the aqueous cleavage of the Si-Si bond of Si(OH)3-SiH2OH (a cluster model of silicon) by HF, 3 further explicit waters, etchant at 1 mol/L, associative path / r2SCAN-D4/SMD//B3LYP-D4 (remark: this method missed its lab check) / product-complex free energy at 25 °C, referenced to the free reactants: -132.0 kJ/mol
reaction cyclo[C(CH2CH3)CH2CH2CHCH]* → EtCpH* + H* on Al/Co-terminated CoAl(110), EtCpH: 1-ethylcyclopentadiene / harmonic transition-state theory on r2SCAN+rVV10//rev-vdW-DF2 (remark: the same calculation in rev-vdW-DF2 missed its lab check on barriers; the slab's lower magnetic state isn't used) / log10(k_1/s⁻¹), forward step, T = 200 °C: 10.1 / log10(k_1/s⁻¹), forward step, T = 300 °C: 10.6 / log10(k_1/s⁻¹), forward step, T = 400 °C: 10.9 / lg(k_rev/s⁻¹) at 300 °C, site-normalised, unit coverages: 2.0
non-crystalline InGaZnO₄ formed by cooling at 270 kelvin per picosecond, In atom (bonded to 5 O; to 6 O without the defect; 3.68 Å from the defect) at an O vacancy holding two H (charge +2; as one H on metal and a hydroxyl; the missing O was bonded to 1 In, 1 Ga and 2 Zn; nearest metals Ga at 1.8 Å, In at 2.1 Å, Zn at 2.4 Å, Zn at 2.5 Å and In at 3.5 Å) / HSE06 on r2SCAN geometries (remark: such values missed their lab check, which had only other elements; a learned potential made the glass; the sign means little, as η is near 1) / indium-115 quadrupolar coupling C_Q: -223 MHz
amorphous InGaZnO_x (In/Ga/Zn molar ratio 3/1/1), O atom (bonded to 2 In, 1 Ga and 1 Zn; to 2 In and 1 Ga without the defect; 3.25 Å from the defect) at interstitial H (charge -1; as a hydroxyl; nearest metals In at 2.7 Å, In at 2.7 Å, In at 2.9 Å, In at 3.0 Å and Ga at 3.0 Å) / HSE06 on r2SCAN geometries (remark: such values missed their lab check; a learned potential made the glass; metals trap two of the electrons, and in HSE06 such forms are almost never as stable as charge +1) / ¹⁷O NMR quadrupolar coupling parameter C_Q: 3.81 MHz
dissociation step *CH₃CH₂C(O)CCHCCHCH → *CH₃CH₂C(O)CCHC + *C₂H₂ on the (110) facet of Mo / r2SCAN+rVV10//rev-vdW-DF2 (remark: not checked against measurements) / ΔE_rxn (species adsorbed separately): -0.66 eV
silylation channel of the gas-phase TaBr₅ + SiHCl₃ reaction leading to Ta(SiCl₃)Br₄ + HBr / ωB97M-V//ωB97X-D3(BJ) / κ_Eckart (highest TS, 100 °C): 1 / κ_Eckart (highest TS, 200 °C): 1 / κ_Eckart (highest TS, 300 °C): 1 / κ_Eckart (highest TS, 400 °C): 1
monoclinic HfO2 [P21/c], N on O's site next to interstitial H, on the O site with 4 Hf neighbours at a mean 2.20 Å, net spin 1 μB at charge -1 and 0 μB at charge -2, in a metastable form at charge -1 / r2SCAN (remark: one charge is never the lowest (negative U); the pair isn't bound at some charges; such values missed their lab check) / E(q = -1, R_eq of q = -2) − E(q = -1, R_eq of q = -1): 1.48 eV / Huang–Rhys factor in charge state -1, starting from the geometry of charge state -2: 45 / effective vibrational quantum ħΩ at charge -1 along the generalized coordinate Q between charge states -1 and -2: 28 meV / E(q = -2, R_eq of q = -1) − E(q = -2, R_eq of q = -2): 1.92 eV / Huang–Rhys factor in charge state -2, starting from the geometry of charge state -1: 47 / effective vibrational quantum ħΩ at charge -2 along the generalized coordinate Q between charge states -1 and -2: 37 meV
zinc monoxide, arsenic dopant on a zinc site, in the q = +1 charge state / r2SCAN / ⟨q_Bader⟩ over 3 O atoms at 1.8 Å from the defect centre: -1.23 e / Bader effective charge of an individual O atom at a distance of 2.7 Å from the defect center: -1.26 e / ⟨q_Bader⟩ over 4 Zn atoms at 3.2 Å from the defect centre: 1.27 e / ⟨q_Bader⟩ over 5 Zn atoms at 3.3 Å from the defect centre: 1.27 e / ⟨q_Bader⟩ over 2 Zn atoms at 3.4 Å from the defect centre: 1.28 e
gaseous GaMe(OSiMe3), name: methyl(trimethylsiloxo)gallium / ωB97M-V without VV10//ωB97X-D3(BJ) (remark: not checked against measurements) / mean electronic polarisability at zero frequency: 17.2 Å3
gas-phase dissociative electron attachment e⁻ + Hdmpd → dmpd + H⁻, parent molecule: 2,4-dimethyl-1,3-pentadiene, dmpd: 2,4-dimethylpentadienyl radical / B2GP-PLYP-D3(BJ)//ωB97X-D3(BJ) (remark: not checked against measurements; spin-contaminated) / 0 K thermochemical threshold energy: 3.05 eV
aqueous Si(OSiH₃)₂Cl-OSiH₃ + F⁻ reaction (Si–O cleavage, SiO₂ cluster model), plus 3 explicit H2O, etchant conc. 1 M, proceeding associatively / ωB97M-V/SMD//B3LYP-D4 (remark: this method missed its lab check) / ΔG_RC relative to isolated reactants (T = 25 °C): 29.5 kJ/mol / G_rel of the 1st TS (forming Si–F bond, 25 °C, zero at separated reactants): 34.8 kJ/mol / relative Gibbs energy of the intermediate adduct (25 °C, separated reactants taken as zero): -2.5 kJ/mol / ΔG_TS2 relative to the free reactants (Si-O breaking, T = 25 °C): 89.0 kJ/mol / product-complex free energy at 25 °C, referenced to the free reactants: 11.4 kJ/mol
gas-phase reaction SnH3(NEt2) → SnH3 + NEt2 / CCSD(T)//PBE0-D3(BJ) (remark: not checked against measurements) / bond dissociation energy at 298 K (as an enthalpy): 254.7 kJ/mol
formation of SiBrI₂* and an adsorbed bromine atom from SiBr₂I₂* on silicon-terminated C49-type TiSi₂(021) (Miller indices for a < c < b) / optB88-vdW//rev-vdW-DF2 (remark: not checked against measurements; the surface itself rearranges; an adsorbate has partly split) / ΔE_rxn (species adsorbed separately): -1.54 eV
Ru(0001) with 1 ML of H in fcc hollow sites, reaction HfCl4 → HfCl3* + Cl*, 1.01 nm² surface unit cell / RPBE//r2SCAN+rVV10 (remark: not checked against measurements) / reaction energy to the adsorbed products relative to the separated reactants (annealed surface): 1.51 eV
isolated system of one neutral magnesium atom and one neutral osmium atom, state: lowest found, energy reference: free atoms / scalar-relativistic r2SCAN (remark: not checked against measurements; lacks spin-orbit coupling, which matters here) / V(r = 1.5 Å): 12.45 eV / V(r = 1.6 Å): 8.068 eV / V(r = 1.8 Å): 3.112 eV / V(r = 2 Å): 0.368 eV / V(r = 2.2 Å): -0.881 eV / V(r = 2.4 Å): -1.320 eV
Si-N cleavage reaction in the SiN_x wet etch by aqueous HF (model cluster SiF₃-NHSiH₃), plus 3 explicit H2O, etchant conc. 1 M, proceeding associatively / LC-ωPBE-D3(BJ)/SMD//B3LYP-D4 (remark: this method missed its lab check) / ΔG_RC relative to isolated reactants (T = 25 °C): 29.4 kJ/mol / Gibbs activation energy ΔG‡ of TS1 measured from the separate reactants (2 H transfers with formation of the Si-F bond, 25 °C): 34.9 kJ/mol / Gibbs free energy of the first intermediate (adduct) relative to the separated reactants at 25 °C: -2.3 kJ/mol / ΔG(TS2, 2 H transfers) vs. separated reactants at 25 °C: -1.6 kJ/mol / second-intermediate free energy referenced to the free reactants (adduct, 25 °C): -23.0 kJ/mol / TS3 free energy referenced to the free reactants (Si-O bond making, 25 °C): -8.9 kJ/mol
gas-phase reaction WO2Br → WO2 + Br / r2SCAN-D4//PBE0-D3(BJ) (remark: not checked against measurements) / reaction enthalpy at 298 K: 418.1 kJ/mol
aqueous-phase reaction in which the HO₂⁻ anion oxidizes the Si-H bond of a Si(SiH₃)F₂-H cluster used to model silicon, with 3 extra water molecules treated explicitly, 1 mol L⁻¹ etchant, oxidation via a multistep mechanism / LC-ωPBE-D3(BJ)/SMD//B3LYP-D4 (remark: this method missed its lab check) / ΔG_RC relative to isolated reactants (T = 25 °C): 20.4 kJ/mol / relative Gibbs energy of the intermediate adduct (25 °C, separated reactants taken as zero): -44.8 kJ/mol / free energy of the second transition state (H–O bond forming, Si–H and O–O bonds breaking, hydrogen transfer) with respect to the isolated reactants at 25 °C: 44.3 kJ/mol / product-complex free energy at 25 °C, referenced to the free reactants: -499.6 kJ/mol
SiCl/TaSi₂(10-12) (Si-terminated) / RPBE//rev-vdW-DF2 (remark: the same calculation in rev-vdW-DF2 missed its lab check) / formation energy referenced to gas-phase SiH₄, HCl and H₂: -1.06 eV
(0001) surface of AlN with three quarters of the outermost aluminum atoms bonded to NH₂ and the remainder to NH₃, band of the scissor of NH2 bonded to Al (the lower in wavenumber of 2 such; 6 modes per cell), 1.0 nm² supercell / rev-vdW-DF2 (remark: not checked against measurements; the slab has an unscreened polarization field) / absolute IR intensity A per cell (E-field perpendicular to the surface): 71 km/mol
aqueous Ge–Si hydrolysis (cluster: Ge(SiH₃)(OH)₂-SiH₃, model for: SiGe, reagent: H2O, assisting species: NH₃), plus 3 explicit H2O, etchant conc. 1 M, proceeding associatively / ωB97M-V/SMD//B3LYP-D4 (remark: this method missed its lab check; the change with temperature is unreliable; ωB97M-V's barriers for Ge and SiGe are far above those from measured etch rates) / effective activation Gibbs energy at 80 °C (maximum rise above the lowest preceding minimum, reactants included): 122.7 kJ/mol / log10 of the pseudo-first-order Eyring rate constant per bond in s⁻¹ at 80 °C and 1 mol/L etchant: -5.3
[VOCl(H₂O)₄]⁺(aq) + Cl⁻(aq) ⇌ [VOCl₂(H₂O)₃](aq) + H₂O / ωB97M-V/SMD//B3LYP-D4 with 12 explicit outer waters (remark: this method missed its lab check; the method's mean absolute error on like measurements is 1.8 log units) / log10 of the stability constant at 25 °C: -2.2 / standard Gibbs free energy of reaction at 25 °C: 12.7 kJ/mol
zinc-blende GeSi [F-43m], Ta on Ge's site, ordered model, charge -1, 2 unpaired electrons / r2SCAN / on-site IFC of Ta (isotropic): 16.0 eV/Å²
interstitial B at the coincidence interface of C54 TiSi2(001) with Ta-terminated WC-type TaN(0001), one solute atom per 1.38 nm², matched at 7:19 surface cells, rotated by 4.2°, TaN strained by -1.2% and -1.8%, with a the shortest axis and c the longest / r2SCAN (remark: this method missed its lab check; an idealized interface, with no sites tried inside the TaN; the host has moments that may be an artifact; the conductor would break within itself first) / Rice-Wang change in work of separation per solute atom, solute on the TiSi₂ fracture surface (negative if embrittling): -0.10 eV / segregation-induced change in W_sep per unit area (solute staying on the TiSi₂ fracture surface): -0.01 J/m2
L12 NbZn₃ / r2SCAN / lattice constant a: 3.901 Å [expt.: a = 3.934 Å (cubic, ordered Cu3Au-type arrangement, X-ray powder diffraction)]
β-moly disilicide [P6₂22, No. 180], selenium dopant on a silicon site / DD-RSH-CAM (remark: an unsure finite-size correction; a charge may not be stable; this method missed its lab check on levels) / zero-phonon line (ZPL) for electron capture at q = +1: 0.19 eV / relaxation energy E_rel (electron capture, initial charge +1): 0.09 eV
InP (F-43m) with Be on 6.25% of the In sites (1.2×10²¹ cm⁻³), periodic array of neutral dopants, at the undoped r2SCAN+rVV10 lattice, no spin-orbit coupling / LAK on r2SCAN geometries (remark: the same calculation in HSE06 missed its lab check) / calculated ΔE_g (undoped host, same hole density, jellium background): 0.018 eV / increase in the optical gap ΔE_g,opt (undoped host, equal hole density in jellium): 0.477 eV / optical mass of the pristine host at the same hole density with compensating jellium: 0.581 m₀ / unscreened intraband plasma energy ħω_p of the undoped host cell charged with an equal number of holes in jellium: 1.71 eV
gas-phase dissociation GeMe2(OH)2⁺ → GeMe2(OH) + OH⁺ / ωB97M-V//ωB97X-D3(BJ) (remark: not checked against measurements) / D(0 K): 8.00 eV
H_O in orthorhombic Hf₀.₅Zr₀.₅O₂ between TiN(111) electrodes with 5.6 extra O per nm², mixed Hf/Ti site (2 Hf, 3 Ti), 1.9 Å from the electrode's outermost plane at interface 1, 6.3×10¹³ cm⁻² / r2SCAN (remark: one site in one model) / number of electrons transferred from the defect to the electrode (Bader): 0.21 / shortest bond length of the H atom, to Hf: 1.98 Å / QTAIM atomic charge of H: -0.69 e
indium monophosphide, hydrogen at an interstitial site, net charge +1 per defect, number density 1 x 10^20/cm^3, scattering by free charge carriers excluded / HSE06 (partly with r2SCAN force constants) + T-matrix and Boltzmann transport (remark: the same calculation in r2SCAN missed its lab check on dopants that give free carriers; the defect's scattering is probably a little low; rough, as an atom is too loosely held to be harmonic) / κ_lat at 300 K with defect-induced IFC changes alone (defect mass set to zero): 23.7 W m-1 K-1
otherwise clean Si(001)-2×1, reaction PHC(CH3)3* → PC(CH3)3* + H* (decomposition of an adsorbed fragment; the group's H moves to a surface Si atom that is three or more bonds from its site, and its P atom bonds to a surface Si atom that is two bonds from its site) at the two atoms of one dimer (Si-PHC(CH3)3 and Si-H), 2.36 nm² cell / transition-state theory on HSE06-D3(BJ)//r2SCAN+rVV10 (remark: r2SCAN+rVV10 missed its lab check on barriers) / log10 of the rate constant in s⁻¹ at 400 °C: 5.0 / log10 of the rate constant in s⁻¹ at 600 °C: 6.8 / log10 of the rate constant in s⁻¹ at 800 °C: 7.9 / log10 of the rate constant in s⁻¹ at 1000 °C: 8.7
an isolated pair of neutral C and Mg atoms, lowest electronic state found, head-on collision, by centre-of-mass energy / scalar-relativistic r2SCAN (remark: not checked against measurements) / distance of closest approach at 1 eV: 1.542 Å / distance of closest approach at 3 eV: 1.443 Å / distance of closest approach at 10 eV: 1.230 Å / distance of closest approach at 30 eV: 0.933 Å / distance of closest approach at 100 eV: 0.644 Å / distance of closest approach at 300 eV: 0.4483 Å